* CsRbK₂Br₄ (P2/m, #10): PET-OMat-S+D3(BJ) (machine-learned potential) volume 40 Å³ per atom
* L12 TiPd₃: EAM (force field) lowest optical phonon at the zone centre (negative if imaginary) 121.6 cm⁻¹
* H₅NCl₂ (Imm2, #44), 2 GPa: mTASK calculated band gap 8.6 eV
* MgHfN2 (R-3m): DFT (r2SCAN) (remark: without LO-TO splitting) top optical phonon 661 cm⁻¹
* LiNbO3-type MgTiO3 (R3c), -1% biaxial strain in the (10-10) plane: optPBE-vdW calculated band gap 3.4 eV [lab value: unstrained MgTiO3 (geikielite, R-3): band gap 3.7 eV]
* Li₂PdAl (F4̄3m, #216): DFT (r2SCAN) energy of formation -0.5 eV per atom
* Ti₂ZrNi (P4/mmm, #123): rVV10 density of states within about 0.2 eV of the Fermi level 1.020 states/eV per atom, mean Fermi velocity 2.602 10⁵ m/s
* rock-salt AlN, +1.6% [111] uniaxial strain: hybrid DFT (HSE06) calculated band gap 5.8 eV [lab value: unstrained AlN (hexagonal, P63mc): band gap 6.28 eV (0 K)]